Calculated properties

Al(C2H5)2(acac) adsorbed on Al/Cu-terminated θ-CuAl2(101), acac: acetylacetonate by detailed balance with unit sticking on r2SCAN+rVV10//rev-vdW-DF2 (remark: the same calculation in rev-vdW-DF2 missed its lab check on binding energies) -> desorption rate constant at 200 °C, log10(k/s⁻¹) 5.9, desorption rate constant at 300 °C, log10(k/s⁻¹) 8.4, desorption rate constant at 400 °C, log10(k/s⁻¹) 10.2
AlClF2 adsorbed on Al-terminated Ni2Al3(10-11) by detailed balance with unit sticking on rev-vdW-DF2 (remark: this method missed its lab check on binding energies) -> desorption rate constant at 200 °C, log10(k/s⁻¹) -9.6, desorption rate constant at 300 °C, log10(k/s⁻¹) -5.0, desorption rate constant at 400 °C, log10(k/s⁻¹) -1.8
Al(acac)(CH3)2(ads) on RuAl(110) terminated by a mixed Al/Ru layer, acac: acetylacetonate by detailed balance with unit sticking on r2SCAN+rVV10//rev-vdW-DF2 (remark: the same calculation in rev-vdW-DF2 missed its lab check on binding energies; the slab's lower magnetic state isn't used) -> desorption rate constant at 200 °C, log10(k/s⁻¹) -7.8, desorption rate constant at 300 °C, log10(k/s⁻¹) -2.8, desorption rate constant at 400 °C, log10(k/s⁻¹) 0.6
Al(CH3)ClI adsorbed on Al-terminated D023-ZrAl3(110) by detailed balance with unit sticking on rev-vdW-DF2 (remark: this method missed its lab check on binding energies; some starts fell apart, so it may be short-lived) -> desorption rate constant at 200 °C, log10(k/s⁻¹) -3.3, desorption rate constant at 300 °C, log10(k/s⁻¹) 0.3, desorption rate constant at 400 °C, log10(k/s⁻¹) 2.8
CH3CHO on Ir(100) by detailed balance with unit sticking on r2SCAN+rVV10//rev-vdW-DF2 (remark: the same calculation in rev-vdW-DF2 missed its lab check on binding energies; some starts fell apart, so it may be short-lived) -> desorption rate constant at 200 °C, log10(k/s⁻¹) 3.3, desorption rate constant at 300 °C, log10(k/s⁻¹) 5.7, desorption rate constant at 400 °C, log10(k/s⁻¹) 7.5
CH2CNH adsorbed on Ni/Si-terminated NiSi(010) (axes b < a < c) by detailed balance with unit sticking on rev-vdW-DF2 (remark: this method missed its lab check on binding energies) -> desorption rate constant at 200 °C, log10(k/s⁻¹) -10.9, desorption rate constant at 300 °C, log10(k/s⁻¹) -5.8, desorption rate constant at 400 °C, log10(k/s⁻¹) -2.2
[Al(N(CH3)2)2(Me-amd)] adsorbed on a (110)-oriented IrAl substrate with a mixed Al/Ir terminating layer, Me-amd: N,N'-dimethylacetamidinate by detailed balance with unit sticking on rev-vdW-DF2 (remark: this method missed its lab check on binding energies) -> desorption rate constant at 300 °C, log10(k/s⁻¹) -0.8, desorption rate constant at 400 °C, log10(k/s⁻¹) 2.7
Si(CH3)3(OC(CH3)(CHC(CH3)(O))) adsorbed on the Pt(111) surface by detailed balance with unit sticking on rev-vdW-DF2 (remark: this method missed its lab check on binding energies) -> desorption rate constant at 200 °C, log10(k/s⁻¹) 1.2, desorption rate constant at 300 °C, log10(k/s⁻¹) 4.5, desorption rate constant at 400 °C, log10(k/s⁻¹) 6.8
NiCp(NO) adsorbed on Al-terminated NiAl(100) by detailed balance with unit sticking on optB88-vdW//rev-vdW-DF2 (remark: the same calculation in rev-vdW-DF2 missed its lab check on binding energies; an adsorbate's ring lies on the surface, and has nearly left its metal) -> desorption rate constant at 200 °C, log10(k/s⁻¹) -25.3, desorption rate constant at 300 °C, log10(k/s⁻¹) -17.7, desorption rate constant at 400 °C, log10(k/s⁻¹) -12.4
SiCl3OCH3 adsorbed on Si-terminated ZrSi2(021) (axes c < a < b) by detailed balance with unit sticking on r2SCAN+rVV10//rev-vdW-DF2 (remark: the same calculation in rev-vdW-DF2 missed its lab check on binding energies; an adsorbed state has a lower form, perhaps behind a barrier) -> desorption rate constant at 200 °C, log10(k/s⁻¹) 12.5, desorption rate constant at 300 °C, log10(k/s⁻¹) 13.2, desorption rate constant at 400 °C, log10(k/s⁻¹) 13.6
Ti(CH3)2Cp2 adsorbed on Si/Ti-terminated Ti5Si3(0001) by detailed balance with unit sticking on optB88-vdW//rev-vdW-DF2 (remark: the same calculation in rev-vdW-DF2 missed its lab check on binding energies; the program warned about an electronic state) -> desorption rate constant at 200 °C, log10(k/s⁻¹) -1.2, desorption rate constant at 300 °C, log10(k/s⁻¹) 2.2, desorption rate constant at 400 °C, log10(k/s⁻¹) 4.5
Al(hfac)Cl2 adsorbed on Al/Cu-terminated η2-CuAl(001) (axes b < c < a), hfac: hexafluoroacetylacetonate by detailed balance with unit sticking on rev-vdW-DF2 (remark: this method missed its lab check on binding energies) -> desorption rate constant at 200 °C, log10(k/s⁻¹) -14.0, desorption rate constant at 300 °C, log10(k/s⁻¹) -8.3, desorption rate constant at 400 °C, log10(k/s⁻¹) -4.3
adsorbed SiH2F2 on Si-terminated Mo5Si3(110) by detailed balance with unit sticking on r2SCAN+rVV10//rev-vdW-DF2 (remark: the same calculation in rev-vdW-DF2 missed its lab check on binding energies) -> desorption rate constant at 200 °C, log10(k/s⁻¹) 2.3, desorption rate constant at 300 °C, log10(k/s⁻¹) 4.8, desorption rate constant at 400 °C, log10(k/s⁻¹) 6.5
Ru(Me-amd)2(CO)2 adsorbed on Ru(0001), Me-amd: N,N'-dimethylacetamidinate by detailed balance with unit sticking on optB88-vdW//rev-vdW-DF2 (remark: the same calculation in rev-vdW-DF2 missed its lab check on binding energies) -> desorption rate constant at 200 °C, log10(k/s⁻¹) -24.2, desorption rate constant at 300 °C, log10(k/s⁻¹) -15.6, desorption rate constant at 400 °C, log10(k/s⁻¹) -9.6
SiBr3I adsorbed on Si-terminated HfSi(210) (axes b < c < a) by detailed balance with unit sticking on rev-vdW-DF2 (remark: this method missed its lab check on binding energies; an adsorbate has partly split; a pose with a barely broken bond is lower; some starts fell apart, so it may be short-lived) -> desorption rate constant at 200 °C, log10(k/s⁻¹) -10.0, desorption rate constant at 300 °C, log10(k/s⁻¹) -5.5, desorption rate constant at 400 °C, log10(k/s⁻¹) -2.4
O2 adsorbed on Si/Ti-terminated C54-TiSi2(131) (axes a < b < c) by detailed balance with unit sticking on r2SCAN+rVV10//rev-vdW-DF2 (remark: the same calculation in rev-vdW-DF2 missed its lab check on binding energies; some starts fell apart, so it may be short-lived) -> desorption rate constant at 200 °C, log10(k/s⁻¹) -16.1, desorption rate constant at 300 °C, log10(k/s⁻¹) -10.4, desorption rate constant at 400 °C, log10(k/s⁻¹) -6.4
MoO2Br2 surface species on tetragonal MoSi2(110) with Mo and Si in the outermost layer by detailed balance with unit sticking on rev-vdW-DF2 (remark: this method missed its lab check on binding energies) -> desorption rate constant at 200 °C, log10(k/s⁻¹) -22.9, desorption rate constant at 300 °C, log10(k/s⁻¹) -15.7, desorption rate constant at 400 °C, log10(k/s⁻¹) -10.7